DFT results

Within DFT (r2SCAN), an O atom (bonded to 1 In, 1 Ga and 1 Zn; 3.55 Å from the defect) at an O vacancy holding one H (charge -1; as H on metal; the missing O was bonded to 1 In, 1 Ga and 2 Zn; nearest metals Zn at 1.9 Å, Zn at 2.1 Å, In at 2.7 Å, Ga at 2.7 Å and Zn at 3.1 Å) in non-crystalline InGaZnO4 (remark: not checked against measurements; a learned potential made the glass; metals trap two of the electrons, and in HSE06 such forms are almost never as stable as charge +1; without the cell's charged background, about 0.2 eV higher per unit of positive charge; with the core hole its sign may differ) is found to have an initial-state ΔBE(O 1s) vs. the O mean in the defect-free film of -0.83 eV and an O 1s BE shift (initial state only, same atom, defective minus pristine) of -0.14 eV.